Computed values

Calculations on holes in the valence band of monoclinic Sc<sub>4</sub>SeS<sub>5</sub> (C2/m, no. 12) with r2SCAN with spin–orbit coupling (remark: The undoped crystal's own electrons and holes change the coefficient by 10 μV/K or more up to 10¹⁹ per cm³ at 600 K and up to 10²⁰ at 900 K, and the second set's often at heavier doping and lower temperature too. Those values, of which some even have their sign reversed, hang on the gap, and on giving electrons and holes the same relaxation time. r2SCAN usually makes a gap too narrow. HSE06 gives these bands a gap of 0.95 eV) yield a Seebeck coefficient at 300 K (doping 1e+18 per cm³) of 534 μV/K, a Seebeck coefficient at 300 K (doping 1e+19 per cm³) of 342 μV/K, a Seebeck coefficient at 300 K (doping 1e+20 per cm³) of 176 μV/K and a Seebeck coefficient at 300 K (doping 1e+21 per cm³) of 58 μV/K.
With hybrid DFT (HSE06), we obtain for electrons in TbP (Fm-3m) a Seebeck coefficient at 300 K (doping 1e+18 per cm³) of -5 μV/K, a Seebeck coefficient at 300 K (doping 1e+19 per cm³) of -5 μV/K, a Seebeck coefficient at 300 K (doping 1e+20 per cm³) of -6 μV/K and a Seebeck coefficient at 300 K (doping 1e+21 per cm³) of -16 μV/K.
Calculations on electrons in NbIrSi (Pnma) with r2SCAN with spin–orbit coupling (remark: The undoped crystal's own electrons and holes change the coefficient by 10 μV/K or more up to 10²¹ per cm³ at 300 K, up to 10²¹ at 600 K and up to 10²¹ at 900 K, and the second set's often at heavier doping and lower temperature too. Those values, of which some even have their sign reversed, hang on the overlap, and on giving electrons and holes the same relaxation time. HSE06 gives these bands no gap) yield a Seebeck coefficient at 300 K (doping 1e+18 per cm³) of 0 μV/K, a Seebeck coefficient at 300 K (doping 1e+19 per cm³) of 0 μV/K, a Seebeck coefficient at 300 K (doping 1e+20 per cm³) of 0 μV/K and a Seebeck coefficient at 300 K (doping 1e+21 per cm³) of 1 μV/K.
With r2SCAN with spin–orbit coupling, we obtain for n-type carriers in I-copper tungsten sulfide a Seebeck coefficient at 300 K (doping 1e+18 per cm³) of -583 μV/K, a Seebeck coefficient at 300 K (doping 1e+19 per cm³) of -386 μV/K, a Seebeck coefficient at 300 K (doping 1e+20 per cm³) of -197 μV/K and a Seebeck coefficient at 300 K (doping 1e+21 per cm³) of -88 μV/K.